First-principles data

With GAM, we obtain for CsRbS (space group P4₂/mmc, tetragonal) an electron band mass of 0.34 m_e.
With DFT (LDA), we obtain for Li₂CdGeSe₂Te₂ (space group C2, monoclinic) an electron band mass of 0.14 m_e.
With DFT-PBEsol, we obtain for ordered Cd₀.₂₅Zn₀.₇₅S₀.₇₅Se₀.₂₅ (space group R3m, rhombohedral) an electron band mass of 0.14 m_e.
With DFT-PBEsol, we obtain for MgPbF₆ (space group Fm3̄m, cubic) an electron band mass of 0.60 m_e.
Calculations on Sr2P2O2S3 (space group C2/m) with DFT-r2SCAN (remark: doubtful) yield an electron band mass of 0.39 m_e.
Calculations on CdTlGaSe₂Te₂ (space group C2, monoclinic) with DFT (LDA) yield an electron band mass of 0.07 m_e.
With r2SCAN+rVV10, we obtain for Li₄CaSb₂ (space group R3̄m, rhombohedral) an electron band mass of 0.37 m_e.
With DFT-PBEsol, we obtain for MgZnSe2 (space group P3m1) an electron band mass of 0.13 m_e.
Calculations on Na₂LiSbS₄ (space group P4̄2m, tetragonal) with DFT-r2SCAN yield an electron band mass of 0.85 m_e.
Calculations on Rb₂TiCl₄Br₂ (space group I4/mmm, tetragonal) with TASK (remark: doubtful) yield an electron band mass of 3.32 m_e.
With r2SCAN+rVV10, we obtain for YZrTaO₆ (space group P4₂nm, tetragonal) an electron band mass of 1.63 m_e.
Calculations on MgGa₄P₄S (space group R3m, rhombohedral) with DFT (LDA) yield an electron band mass of 0.15 m_e.
Calculations on Rb₂LiTlI₄ (space group P2/m, monoclinic) with DFT-r2SCAN yield an electron band mass of 0.55 m_e.
With optB88-vdW, we obtain for MgMn₂O₈ (space group P3̄m1, trigonal) an electron band mass of 2.85 m_e.
Calculations on Cs3Rb2AgSb2 (space group R-3m) with DFT-PBEsol yield an electron band mass of 0.18 m_e.
With DFT-PBEsol, we obtain for Cd4MgS4Te (space group I-4m2) an electron band mass of 0.12 m_e.
With DFT-r2SCAN, we obtain for Al₃PAsSb (space group Cm, monoclinic) (remark: doubtful) an electron band mass of 0.33 m_e.
With DFT-PBEsol, we obtain for B₂NP (space group Pmn2₁, orthorhombic) an electron band mass of 0.64 m_e.
Calculations on Ca₃AsFBr₂ (space group P4/mmm, tetragonal) with TM yield an electron band mass of 0.41 m_e.
Calculations on CdSc2SeTe3 (space group P1) with DFT-HSE06 (remark: doubtful) yield an electron band mass of 0.56 m_e.
With MS2, we obtain for Ba6Se3Te2S (space group C2/m) (remark: doubtful) an electron band mass of 0.42 m_e.
Calculations on Y2NaAgS4 (space group Pm) with DFT-PBEsol (remark: doubtful) yield an electron band mass of 0.74 m_e.
Calculations on Ba₃SSe₂ (space group P3̄m1, trigonal) with WC yield an electron band mass of 0.39 m_e.
With DFT-PBEsol, we obtain for Cs₃SO₄Cl (space group P4̄3m, cubic) an electron band mass of 0.47 m_e.
With DFT (LDA), we obtain for Mg₄Zn₂Te₃S₃ (space group P1, triclinic) an electron band mass of 0.17 m_e.
Calculations on CdHg₂Se₂Te (space group Imm2, orthorhombic) with MGGAC yield an electron band mass of 0.07 m_e.
With TASK, we obtain for BeZnS₂ (space group P4̄m2, tetragonal) an electron band mass of 0.41 m_e.
With DFT-HSE06, we obtain for Ag2ZnSnTe4 (space group I-42m) an electron band mass of 0.06 m_e.
With DFT-PBEsol, we obtain for ordered In₀.₂Al₀.₈As₀.₈Sb₀.₂ (space group R3m, rhombohedral) an electron band mass of 0.07 m_e.
With DFT-r2SCAN, we obtain for ordered ZnGe₀.₅Si₀.₅Sb₀.₅P₁.₅ (space group P1, triclinic) (remark: doubtful) an electron band mass of 0.38 m_e.
Calculations on CaTl₂Cl₄ (space group C2/m, monoclinic) with DFT-r2SCAN yield an electron band mass of 0.59 m_e.
With DFT-PBEsol, we obtain for Cd4BeS5 (space group I-4m2) an electron band mass of 0.16 m_e.